Calculated properties

| compound | space group | case | functional | remark | average electron effective mass [mₑ] |
|---|---|---|---|---|---|
| hexagonal molybdenum ditelluride | - | two-dimensional crystal, 4-layer stack | DFT-LDA | - | 0.53 |
| Sc2GaN3 | I4/mmm | - | WC | - | 0.24 |
| Mo3S4SeTe | Cm, monoclinic | two-dimensional crystal, 3-layer stack | PBE+D3(BJ) | doubtful | 0.67 |
| Si2GeO6 | C2, monoclinic | - | WC | - | 0.53 |
| monoclinic indium monoselenide | - | two-dimensional crystal, 2-layer stack | DFT (r2SCAN) | - | 0.35 |
| Sn2SSe3 | P21/m, monoclinic | two-dimensional crystal, 2-layer stack | PBE+D3(BJ) | doubtful | 0.33 |
| InGa3Se4 | Cm, monoclinic | two-dimensional crystal, 1L | rev-vdW-DF2 | - | 0.16 |
| KRb3Na4Te4 | P-43m | - | PBE+D3(BJ) | - | 0.26 |
| Cs3Rb3Au2Ge8 | Pmm2 | - | PW91 | - | 0.55 |
| TlPbBr3 | Pnma, orthorhombic | - | DFT (PBE) | - | 0.41 |
| Zn4TeSSe2 | Cm | - | PBE+U | - | 0.14 |
| GeBi2Se2Te2 | R3m, rhombohedral | - | rev-vdW-DF2 | doubtful: the gap is so narrow that the bands may be inverted | 0.10 |
| Ge4S2SeTe | Pm, monoclinic | - | rev-vdW-DF2 | doubtful: the gap is so narrow that the bands may be inverted | 0.15 |
| Mo2S3Se | P21/m, monoclinic | - | rev-vdW-DF2 | doubtful | 0.60 |
| Al3GaPN3 | P63mc, hexagonal | - | DFT (PBEsol) | - | 0.19 |
| TiBrCl | P4/nmm, tetragonal | - | DFT-LDA | doubtful | 0.69 |
| Cd2HF3 | Pn-3m, cubic | - | PBE+D3 | - | 0.86 |
| Sc3Al2N5 | Immm, orthorhombic | - | DFT (PBEsol) | - | 0.30 |
| Li4Ta3NbO12 | R3, rhombohedral | - | DFT (r2SCAN) | doubtful | 1.31 |
| ScNbCo2Sb2 | R3m, rhombohedral | - | DFT-LDA | - | 1.77 |
| Hf3S5Se | R3, rhombohedral | two-dimensional crystal, 1L | DFT-LDA | - | 0.40 |
| Al3In5Ga2As10 | Pm, monoclinic | - | DFT (r2SCAN) | - | 0.06 |
| Cd2I3Cl | R-3m | - | r2SCAN+D3(BJ) | - | 0.46 |
| SnPtS2Se2 | Pm, monoclinic | - | rev-vdW-DF2 | - | 0.49 |
| 3R-WS2 | R3m | sheet, 1 layer | LDA (VWN) | - | 0.31 |
| γ-gallium(II) selenide | - | two-dimensional crystal, 1L | GLLB-SC | - | 0.17 |
| MgPbSSe | R3m, rhombohedral | - | DFT (PBE) | - | 0.29 |
| ZnCd4S4Se | Cm, monoclinic | - | DFT (r2SCAN) | - | 0.14 |
| SnGe2SiO8 | Pm, monoclinic | - | mBJ | - | 0.32 |
| Ga4AlP5 | I-4 | - | DFT (r2SCAN) | - | 0.33 |
| ScAgP2S6 | P-31c | - | DFT-LDA | - | 2.74 |
| Y2TaNbO8 | P2, monoclinic | - | DFT (PBE) | - | 3.69 |